Calculated properties

| crystal | space group | system | functional | remark | result |
|---|---|---|---|---|---|
| PdTeSe | C2/m | +1.5% [010] uniaxial strain, lateral dimensions fixed | PBE | - | average distance from each atom to its closest neighbor 2.614 Å; d_min(Pd–first shell) 2.573 Å; maximum first-shell Pd–neighbour separation r_max 2.713 Å |
| Pb2ScNbO6 | Amm2 | fixed Pb2InNbO6 cell | PBEsol | - | average distance from each atom to its closest neighbor 2.035 Å; mean bond length between the Sc site and its 6 nearest neighbours 2.128 Å |
| CdPbO2 | P4/mmm | fixed CdHgO2 cell | PBE | - | average distance from each atom to its closest neighbor 2.420 Å; mean bond length between the Pb site and its 6 nearest neighbours 2.425 Å |
| CdI2 | P42/nmc | - | r2SCAN+D3(BJ) | doubtful | average distance from each atom to its closest neighbor 2.807 Å; c-axis lattice parameter 12.77 Å |
| ordered W0.5Mo0.5O3 | P2_1/m | under biaxial strain of -1.5% in the (001) plane, other dimensions fixed | PBEsol | - | average distance from each atom to its closest neighbor 1.811 Å; d_min(O–first shell) 1.718 Å; maximum first-shell O–neighbour separation r_max 1.887 Å |
| ordered Hf0.5Zr0.5S2 | - | freestanding sheet, biaxial in-plane strain ε = +2% | PBEsol | - | average distance from each atom to its closest neighbor 2.550 Å; separation of the outermost nuclei along the surface normal 2.839 Å; d_min(S–first shell) 2.544 Å; maximum first-shell S–neighbour separation r_max 2.566 Å |
| SnSeO5 | Pnma | fixed SnSO5 cell | PBE | - | average distance from each atom to its closest neighbor 1.716 Å; mean bond length between the Se site and its 4 nearest neighbours 1.653 Å |
| ZrVP2Cl2 | - | sheet, on the lattice of ZrVAs2Cl2 | LDA | - | average distance from each atom to its closest neighbor 2.402 Å; separation of the outermost nuclei along the surface normal 3.113 Å; mean bond length between the P site and its 3 nearest neighbours 2.397 Å |